Calculated properties

| crystal | space group | system | functional | remark | result |
|---|---|---|---|---|---|
| ordered Mg0.5Zn0.5Se | P-4m2, #115 | Pt_Zn defect, alloy with an ordered atomic arrangement | DD-RSH-CAM | - | zero-phonon line for hole capture in charge state -1 2.25 eV; E_rel (h⁺ capture at q = -1) 0.96 eV; average phonon energy for hole capture in charge state -1 17 meV; Huang–Rhys factor (lower bound) for hole capture in the -1 charge state 57.0; classical barrier for nonradiative hole capture in charge state -1 0.43 eV; vertical emission energy for radiative hole capture by the -1 state 1.29 eV |
| gallium arsenide (GaAs) | - | Sn_Ga–O_As pair, charge +1, spin 1/2, about C3v symmetry, nucleus: Ga with 1 O at 2.03 Å and 3 As at 2.44 to 2.51 Å, 3.82 Å from the atom with the most spin, mean of 3 alike | DD-PBE0 on HSE06 geometries | this charge is never the stable one | site spin magnetisation (Voronoi-cell integration) 0.011 electrons |
| amorphous indium gallium oxide with an atomic In:Ga ratio of 2:1 | - | Ga atom (bonded to 5 O at 1.87 to 2.12 Å), defect-free, melt-quenched sample 6 | r²SCAN | such values missed their lab check; a learned potential made the glass | NQCC C_Q for Ga-71 25.0 MHz; asymmetry parameter of the nuclear quadrupole interaction 0.79 |
| bare Co(0001) slab | - | surface Co atom (bonded to 9 Co, and to Si of the adsorbate; level with the adsorbate-free surface's top heavy atom) beside reacted SiI4 (split into Si (on Co) and 4 × I (on Co)), adsorbed at an areal density of 1.19/nm² | r2SCAN+rVV10 | other products may be lower | Co-Co bond length (min) 2.38 Å; upper end of the Co–Co bond-length range 2.48 Å; distance from surface Co to the bonded Si atom of the adsorbate 2.25 Å |
| amorphous indium zinc oxide with an atomic In:Zn ratio of 1:2 | - | 11 O atoms (those within 4 Å of the defect) at an O vacancy (charge 0; the missing O was bonded to 1 In and 2 Zn; nearest metals Zn at 1.6 Å, Zn at 1.6 Å, In at 1.9 Å, Zn at 3.3 Å and Zn at 3.4 Å) | r²SCAN | not checked against measurements; a learned potential made the glass | average initial-state O 1s core-level binding energy shift relative to the same atoms in the defect-free structure 0.01 eV |
| the reaction CHCO* → CH* + CO* on Rh(100) | - | - | optB88-vdW//rev-vdW-DF2 | the same calculation in rev-vdW-DF2 missed its lab check | activation energy (Ea) relative to the adsorbed reactant state 0.36 eV |
| HfF4(100) | - | reaction Hf* + 4 F* + 2 iPrOH(g) → Hf vacancy + HfF2(OiPr)2(g) + 2 HF(g) at a top Hf atom (originally bonded to 6 F), 1.52 nm² cell | ωB97M-V//r2SCAN+rVV10 | r2SCAN+rVV10 missed its lab check on which materials etch | overall ΔE per removed atom 4.37 eV |
| aluminum antimonide (AlSb) | - | Co_Al defect, charge state -1, 3 unpaired electrons, free-carrier scattering neglected | PBEsol (partly with r2SCAN force constants) + T-matrix and Boltzmann transport | the same calculation in r2SCAN missed its lab check on dopants that give free carriers; the defect's scattering is probably a little low; leaves out scattering by the defect's spin or reorientation | defect concentration at which κ_latt(300 K) is 10% below its defect-free value 4.3e+19 cm⁻³; defect concentration at which κ_latt(300 K) is 50% below its defect-free value 5.9e+20 cm⁻³ |
| amorphous gallium zinc oxide with an atomic Ga:Zn ratio of 1:5 | - | Ga atom (neighbours O at 1.79, 1.86 and 1.90 Å; H at 1.59 Å; nearest metal Zn at 3.00 Å; 1.59 Å from the defect) at an O vacancy holding one H (charge -1; as H on metal; the missing O was bonded to 1 Ga and 3 Zn; nearest metals Ga at 1.7 Å, Zn at 1.8 Å, Zn at 2.3 Å, Zn at 2.6 Å and Zn at 3.1 Å) | r²SCAN | not checked against measurements; a learned potential made the glass; it may ionize in a larger cell; metals trap two of the electrons, and in HSE06 such forms are almost never as stable as charge +1; without the cell's charged background, about 0.2 eV higher per unit of positive charge; with the core hole its sign may differ | initial-state chemical shift of the Ga 1s binding energy from its mean in the defect-free film 0.06 eV; initial-state chemical shift of the Ga 1s XPS binding energy from the same atom's defect-free value 0.02 eV |
| bare Ir(111) slab | - | C atom (bonded to 3 H and B, and to Ir of the surface; one of 3 alike) of intact adsorbed BMe3, adsorbed at an areal density of 0.98/nm² | RPBE ΔSCF on r2SCAN+rVV10 geometries | its lab check passed, but had no case like this; at best metastable, as a reacted form is lower | C 1s core-level binding energy relative to EF (calibrated against one experimental peak) 283.68 eV |
| bare (110) surface of In0.5Ga0.5As | - | etch step *AsH2 + *AsH → *As + AsH3(g) (AsH3 forming from AsH2 and a neighbouring AsH; once the site has reacted with 3 HBr), cell area 1.46 nm² | RPBE//r2SCAN+rVV10 | not checked against measurements; the alloy is an ordered stand-in; the initial surface may have a lower form; the product's form varies between like surfaces | net energy change of the reaction ending in isolated products 0.56 eV; reaction energy to the pre-desorption adsorbed state 0.82 eV |
| a-InGaZnO (In:Ga:Zn = 2:1:3) | - | Ga atom (bonded to 4 O; 3.67 Å from the defect) at an O vacancy holding one H (charge +1; as H on metal; the missing O was bonded to 2 In and 2 Zn; nearest metals Zn at 2.0 Å, In at 2.3 Å, In at 2.3 Å, Zn at 3.0 Å and Zn at 3.1 Å) | r²SCAN | such values missed their lab check; a learned potential made the glass | NQCC C_Q for Ga-71 -8.8 MHz; asymmetry parameter of the nuclear quadrupole interaction 0.46 |
| amorphous indium gallium oxide with an atomic In:Ga ratio of 1:1 | - | Ga atom (bonded to 4 O; 2.35 Å from the defect) at an O vacancy (charge +2; the missing O was bonded to 1 In and 2 Ga; nearest metals Ga at 2.1 Å, In at 2.3 Å, Ga at 2.4 Å, Ga at 3.0 Å and In at 3.5 Å) | HSE06 on r2SCAN geometries | such values missed their lab check; a learned potential made the glass | NQCC C_Q for Ga-71 13.4 MHz |
| gas-phase ligand-exchange reaction BCl(CH3)2 + Al(CH3)3 → B(CH3)3 + Al(CH3)2Cl | - | - | ωB97X-D3(BJ) | - | Δ‡S at 298 K and 1 bar (singlet PES, referenced to separated reactants) -194.4 J/(mol K); ZPE contribution to ΔH‡ relative to the separated reactants on the singlet surface 8.5 kJ/mol |
| diamond(111), with one H on each top C atom | - | Cl atom (in Cl3Hf; bonded to Hf; one of 3 alike) of the adsorbed product of the step C-H* + HfCl4 → C-HfCl3* + HCl, coverage 1.14 per nm² | HSE06 ΔSCF on r2SCAN+rVV10 geometries | its lab check passed, but had no case like this; the product may have lower forms | Cl 2p3/2 core ionization energy (relative to the vacuum level of the surface with no adsorbate, calibrated using one experimental peak) 203.82 eV |
| gas-phase reaction ZrCl(OMe)3 → ZrCl(OMe)2 + OMe | - | - | a collision-limit estimate on CCSD(T)//PBE0-D3(BJ) | not checked against measurements | common logarithm of an upper bound on the high-pressure-limit rate constant in s⁻¹ at 200 °C -33.5; common logarithm of an upper bound on the high-pressure-limit rate constant in s⁻¹ at 300 °C -24.2; common logarithm of an upper bound on the high-pressure-limit rate constant in s⁻¹ at 400 °C -17.7 |